## cubic In₂O₃ (Ia-3) doped with 1.9×10²¹ cm⁻³ B (6.25% of the In sites), ordered neutral dopant array, site with 6 oxygen neighbours, undoped r2SCAN cell, site symmetry 1
r2SCAN results
remark: not checked against measurements; another form is close in energy, and other methods may prefer it
mean nearest-neighbor distance of B: 2.291 Å
shortest nearest-neighbor distance of B: 1.395 Å
longest nearest-neighbor distance of B: 3.337 Å
displacement of B from the lattice site: 1.05 Å
mean nearest-neighbor distance of the replaced atom in the undoped host: 2.189 Å
mean linear lattice strain if the cell were freed: -0.281 %